1. HCHO* → HCO* + H* on Ru(0001) precovered with 1.3 hfac nm⁻², 1.59 nm² cell, hfac: hexafluoroacetylacetonate: rev-vdW-DF2 (remark: this method missed its lab check on clean surfaces' barriers; the clean surface's cell may differ in width) ΔΔE_TS (covered − clean, each vs. gas phase) -0.06 eV